Within rev-vdW-DF2, MoOCl4* dissociation to MoCl4* + O* on C2H5/Mo(110) with 3.6 C2H5 species/nm² (1.12 nm² cell) (remark: the barrier may be too high, as the path starts above the reactants' lowest state; the layer rearranges into a higher form than its reference, and a lower one may exist) is found to have a r(Mo···O) of the scissile bond in the transition structure of 3.11 Å, an imaginary frequency of the transition state (magnitude, rigid slab) of 25 cm⁻¹, a net adsorbate charge at the transition state from Bader analysis of -2.42 e and a ΔE_ZPE‡ for the forward reaction of -0.01 eV.